crystal & space group & functional & remark & highest optical phonon frequency at Γ [cm^-1] \\
\hline
Ge2SbAuTe5 & P3m1 & SevenNet-0 (machine-learned potential) & without LO-TO splitting & 162 \\
Fe3Co2Ni & Cmmm & EAM (force field) & doubtful: it relaxed to a cell whose proportions differ from the given one's by over 8%; without LO-TO splitting & 310 \\
InNbP2Br2 & Pm & SevenNet-0+D3(BJ) (machine-learned potential) & without LO-TO splitting & 381 \\
In4NPAs2 & Cm & PET-OMat-S (machine-learned potential) & without LO-TO splitting & 463 \\
SnPbSTe & R3m & PBE & without LO-TO splitting & 160 \\
Al2NiCo & P21 & EAM (force field) & without LO-TO splitting & 416 \\
ordered HfNCl0.5Br0.5 & R3m & MACE-MPA-0+D3(BJ) (machine-learned potential) & without LO-TO splitting & 598 \\
ordered TaAs0.5P0.5 & P-6m2 & PBE & without LO-TO splitting & 366 \\
CoAuAs2 & P-3m1 & SevenNet-l3i5 (machine-learned potential) & without LO-TO splitting & 239 \\
MgCaLi4Si2 & R3m & PBEsol & without LO-TO splitting & 402 \\
Cs3BrI2 & Cmmm & MACE-MPA-0 (machine-learned potential) & without LO-TO splitting & 72 \\
SrCdGeTe4 & P-42m & PET-OMat-S+D3(BJ) (machine-learned potential) & without LO-TO splitting & 223 \\
SnZnNa2O4 & C2/m & PBEsol & without LO-TO splitting & 560 \\
Sn2GeSTe2 & P3m1 & MACE-MPA-0 (machine-learned potential) & without LO-TO splitting & 200 \\
WSi3C4 & P3m1 & PET-MAD-S 1.6 (machine-learned potential) & without LO-TO splitting & 858 \\
Ga3PAsSb & Cm & PET-MAD-S 1.6 (machine-learned potential) & without LO-TO splitting & 345 \\
ordered SnS0.6Se1.4 & Cm & PET-OMAD-S+D3(BJ) (machine-learned potential) & without LO-TO splitting & 292 \\
MoNb2CN2 & P-6m2 & MACE-MPA-0 (machine-learned potential) & without LO-TO splitting & 602 \\
ordered Hf0.5Ti0.5Ge0.5Si1.5 & C2 & PET-OMat-S (machine-learned potential) & without LO-TO splitting & 359 \\
YKF4 & R-3m & LDA & doubtful; without LO-TO splitting & 475 \\
SnGe4Si & Imm2 & PET-OMat-S (machine-learned potential) & without LO-TO splitting & 351 \\
ordered InTe0.25Se0.25S0.5 & Cm & PET-OMAD-S+D3(BJ) (machine-learned potential) & without LO-TO splitting & 290 \\
GaInS3 & R3c & PBE & without LO-TO splitting & 335 \\
NbTa2Te6 & Cm & PET-OMAD-S (machine-learned potential) & without LO-TO splitting & 263 \\